Calculated properties

| crystal | symmetry | case | functional | calculated energy band gap [eV] |
|---|---|---|---|---|
| Ag₂CdGeSe₃Te | Cm | (010) surface plane, slab thickness = 4.2 Å | GGA-PBEsol | 1.62 |
| Cs₂BaSn₂S₄ | C2/m | (010) surface plane, slab thickness = 6.2 Å | HISS | 2.62 |